Calculated properties

compound  symmetry  system  theory  calculated widest gap near the Fermi level [eV]  calculated gap between filled and empty levels [eV]
CdZn3Se2Te2  Amm2, no. 38  -  LDA  0.418  0.418
ordered Hg0.5Zn0.5S  Pm, no. 6  neutral S vacancy (site 6 of 6), 24-atom cell  HSE06  1.708  1.708
GaBP2  P3m1, no. 156  -  HSE06  0.969  0.969
In3GaAl2Sb6  Pmm2, no. 25  P-on-Sb substitution (site 3 of 4), 1 in 24  HSE06  0.864  0.864